Computed values

Cu4ZnCdGe2S2Se6 [Cm] / PBEsol / atomic volume 21.2 A^3/atom